First-principles data

Calculations on a free-standing (101) film of 8 cation layers cut from polar orthorhombic (Pca21) Hf0.5Zr0.5O2 (polar axis c, Hf and Zr in alternate planes, at +1.5% biaxial strain, bare) with r2SCAN+rVV10 (remark: this method missed its lab check; it may have no barrier to the lower form; only metastable) yield a percent change in the distance between cation planes 7 and 8 with respect to the bulk (counting from the positively polarized surface) of -14.6 %.
With rev-vdW-DF2, we obtain for substitutional Al on the Mo site in freestanding 2H-MoS2 monolayer (remark: not checked against measurements) an energy to form the neutral defect, taking Al(fcc) and Mo(bcc) as reference states of 3.29 eV.
Calculations on the reaction HfCl4 → HfCl3* + Cl* at a full inhibitor layer of acetic acid (bound by AcOH + OH* → C2H3O2* + H2O; 5.7 per nm²) on wurtzite CoO(0001) with 5.7 bridging OH per nm² (a model of native cobalt oxide) (lateral cell area 1.40 nm², under 10 Pa of gas) with transition-state theory on r2SCAN+rVV10 (remark: not checked against measurements; an unconfirmed saddle; in the adsorbed product the ligand only bridges to the surface; the product can fall back, so it assumes a further step that takes 1 s; with estimated vibrations) yield a log10(net TOF / s⁻¹) at 150 °C, without competing reactions of -14.2, a log10(net TOF / s⁻¹) at 250 °C, without competing reactions of -14.0 and a log10(net TOF / s⁻¹) at 350 °C, without competing reactions of -13.8.
Calculations on an In atom (bonded to 6 O at 2.10 to 2.30 Å; 2.4 Å into the amorphous In3GaZn2O8 from the interface) in a stack of amorphous In3GaZn2O8 with an amorphous HfO2 overlayer with r2SCAN ΔSCF on HSE06 geometries (remark: atoms' shifts narrowly missed their lab check; one small model of the interface) yield an In 3d binding energy shift relative to the average inside the amorphous In3GaZn2O8 of -0.15 eV.
With r2SCAN+rVV10, we obtain for a C atom (in a molecule with no bond to the surface; bonded to 3 H and N; one of 4 alike) of intact adsorbed SiMe2(NMe2)2 on amorphous SiO2 with 4.1 OH per nm² (coverage 0.69 per nm²) (remark: one small patch, and a learned potential made the glass; the surface is metastable, as it has a lower form) a C-H bond length (min) of 1.09 Å, a maximum C–H bond length of 1.10 Å, a bond length d(C-N) of 1.47 Å and a height h above the top non-H atom of the adsorbate-free slab of 1.9 Å.
In the lab, NiH (Fm-3m) shows a formation enthalpy of -4.4 kJ/mol, or -0.0228 eV/atom. Calculations on nickel hydride [Fm-3m] with optB88-vdW//rev-vdW-DF2 (remark: not checked against measurements) yield a ΔHf of 0.01 eV/atom.
Calculations on a Sn-for-Al substitution in wurtzite aluminum nitride (total spin moment of 0 μB in the +1 charge state and 1 μB in the 0 charge state) with r²SCAN (remark: one charge is never the lowest (negative U); such energies were too low in their lab check) yield a Franck-Condon photoionization energy for electron release from charge 0 of 2.00 eV and an Eem^vert (h⁺ capture, initial q = 0) of 2.90 eV.
With r2SCAN-D4//ωB97X-D3(BJ), we obtain for the gas-phase ion-pair formation e⁻ + BMe(OH2) → B(OH2)⁻ (as loosely held pieces) + CH3⁺ + e⁻ (remark: not checked against measurements) a reaction threshold energy from thermochemistry at 0 K of 8.09 eV.
With r2SCAN+rVV10, we obtain for a near-interface N dangling bond back-bonded to two Ga and one Al for Si3N4 on polar Al0.25Ga0.75N faces (0.8 Å into the Al0.25Ga0.75N from interface 2, the N face, (000-1), of Al0.25Ga0.75N against Si3N4, total charge 0, reaction: N• + H2 → N-H + H) (remark: one path at one site in one model; the released atom ends up bonded, not free; more than one step, with one saddle converged; not checked against measurements) an ETS relative to neutral DB + H2(g) of 0.34 eV.
With ωB97X-D3(BJ), we obtain for gaseous GaF(OH)2⁺ (doublet, cation of: fluorodihydroxogallium) a ZPE correction of 0.731 eV, a min. harmonic vib. freq. of 103 1/cm and a harmonic wavenumber of the highest-frequency mode of 3839 1/cm.
Calculations on a single copper adatom on Ta(110) whose surface layer is a quarter Ru with RPBE (remark: not checked against measurements; the added element's arrangement is assumed) yield a lowest-barrier direction's hop activation energy of 0.378 eV.
With r2SCAN+rVV10, we obtain for Ba-doped antipolar orthorhombic Pbca ZrO2 with 3.12% Ba on the cation sites and 1.56% charge-compensating O vacancies on the O sites (epitaxial constraint: polar phase (001), biaxial strain 0%, orientation of lowest energy for this phase, 1 SQS, Zr31BaO63) an ECN of Ba of 7.2, a mean interatomic distance from Ba to its bonded neighbors of 2.621 Å, an ECN of Zr of 6.7, a mean interatomic distance from Zr to its bonded neighbors of 2.148 Å, an ECN of O of 3.3 and a mean interatomic distance from O to its bonded neighbors of 2.147 Å.
With r²SCAN, we obtain for Lu-substituted m-phase Hf0.5Zr0.5O2 (P21/c) with a Lu cation fraction of 6.25% and a compensating O-vacancy fraction of 1.56% (epitaxial constraint: polar phase (111), biaxial strain +2%, orientation of lowest energy for this phase, 1 SQS, Hf15Zr15Lu2O63) (remark: not checked against measurements) an average clamped static dielectric constant of 19.7, a static relative permittivity perpendicular to the film plane, strain held fixed, long axis inclined about 55° and twofold axis about 55° to the normal, the normal within the obtuse monoclinic angle of 20.1, a tr(ε∞)/3 of 4.77, a smallest principal value of εr^S (static) of 16.6, an intermediate principal static dielectric constant at constant strain of 20.7 and a maximum principal static dielectric constant, strain-clamped of 21.7.
Calculations on the gas-phase ligand exchange GeH4 + AlCl3 → GeH3Cl + AlHCl2 with PW6B95-D3(BJ)//ωB97X-D3(BJ) (remark: not checked against measurements) yield an enthalpy of reaction at 298 K of 78.0 kJ/mol.
Calculations on a freestanding 1.47-nm-thick (110)-oriented thin film of rhodium aluminide [Pm-3m] (7-atomic-layer-thick film) with RPBE on rescaled r2SCAN geometries yield an electronic density of states at the Fermi energy, N(EF) of 0.296 states/(eV atom).
In experiments on BeO (P63mc), a = 2.698, c = 4.379 Å (wurtzite). Calculations on wurtzite beryllium oxide [P63mc] with HSE06 (as a correction to r2SCAN forces) yield a unit-cell parameter a of 2.684 Å and a c-axis length of 4.360 Å.